Within r²SCAN, rock-salt magnesium oxide (+1.5% shear strain between [001] and [110]) is found to have a harmonic mean of the directional hole effective masses of 0.943 m₀, an E_strained − E_unstrained of 1.028 meV atom⁻¹ and a σ_shear of 2.381 GPa.
Within SCAN, BaTe3 (P-421m) (remark: doubtful: this method may have relaxed the cell to another structure than the given one) is found to have a harmonic mean of the directional hole effective masses of 2.624 m₀.
Within rSCAN, NaYSe2 (No. 166) is found to have a harmonic mean of the directional hole effective masses of 0.463 m₀.
Within r²SCAN, KO3Br (No. 160) is found to have a harmonic mean of the directional hole effective masses of 1.475 m₀.
Within GGA-PBE, zinc-blende CdTe (F-43m) (-3% uniaxial strain along [001]) is found to have a harmonic mean of the directional hole effective masses of 0.127 m₀, an E_strained − E_unstrained of 2.276 meV atom⁻¹ and a uniaxial tensile stress (negative in compression) of -0.637 GPa. Experimentally, unstrained CdTe (zincblende, F-43m) has a hole mass of 0.75 m_e (300 K).
1T-tin disulfide (+2% biaxial strain in the (0001) plane) was studied in r2SCAN+D3(BJ), where its harmonic mean of the directional hole effective masses equals 0.542 m₀, its E_strained − E_unstrained equals 8.883 meV atom⁻¹ and its average in-plane stress (tensile positive) equals 3.047 GPa.
LiCdAs (No. 216) (on the lattice of LiZnAs) was studied in PBEsol+D3, where its harmonic mean of the directional hole effective masses equals 0.117 m₀.
wurtzite germanium carbide (No. 186) (at 3 GPa) was studied in WC, where its harmonic mean of the directional hole effective masses equals 0.462 m₀.